DFT results

Formula  Symmetry  Case  Theory  Remark  Result
Hf3TaNi2  Fmm2  -  BEEF-vdW  doubtful: it includes the strain energy of another functional's geometry  enthalpy of formation -0.29 eV atom⁻¹
MgSc₂Hf  R3̄m  neutral Mg-site vacancy, 36 atoms/cell  HSE06  -  density of states N(E) averaged over approximately E_F ± 0.4 eV 0.943 states/eV per atom
Ti₂PtAgAl₂(112̄0) surface  P6̄m2  thickness t = 8.8 Å  HSE06  -  density of states N(E) averaged over approximately E_F ± 0.2 eV 0.705 states/eV per atom
ScMoO₂(112̄0) surface  R3̄m  thickness t = 10.6 Å  HSE06  doubtful: the cells may differ in a second way, such as a distortion that only some of them made, so their differences needn't come from the stated change  density of states N(E) averaged over approximately E_F ± 0.2 eV 0.227 states/eV per atom